At the vdW-DF2 level, beryllium nickel silicide (BeNi2Si) (space group #123) shows an elastic constant C13 of 136.0 GPa, an elastic constant C33 of 223.2 GPa, an elastic constant C44 of 83.65 GPa and a Poisson's ratio (Hill average) of 0.386.
According to GGA-PBEsol, B6NAs5 (space group #25) (on the lattice of B6NP5) has a density of states within about 0.4 eV of the Fermi level of 0.018 states/eV per atom.
At the GGA-PBEsol level, intermetallic Nb4Zn3 (space group #191) shows an energy of formation of -0.1 eV/atom.
According to r2SCAN meta-GGA, zirconium titanium antimonide (Zr3TiSb4) (space group #156) has a volume of 24 Å³/atom.